compound & symmetry & system & functional & result \\
\hline
MoSn$_{2}$ & P6$_{2}$22 & neutral molybdenum vacancy defect, site 3c at 0.5 0 0, Mo-rich & r²SCAN & unrelaxed defect formation energy 1.09 eV; net moment change 0.0 μ_B \\
CuHg$_{2}$AlSe$_{4}$ & I$\bar{4}$ & neutral copper vacancy defect, Cu-rich & r²SCAN+rVV10 & unrelaxed defect formation energy 0.68 eV \\
Ca$_{10}$Al$_{6}$Ge$_{9}$ & R$\bar{3}$m & neutral calcium vacancy defect, site 18h at 0.1 0.9 0.25, Ca-rich & r²SCAN & unrelaxed defect formation energy 2.41 eV; net moment change 0.0 μ_B \\
Sc$_{3}$Pd$_{12}$Sn & P4/mmm & neutral tin vacancy defect, Sn-rich & r²SCAN & unrelaxed defect formation energy 3.28 eV; net moment change 0.0 μ_B \\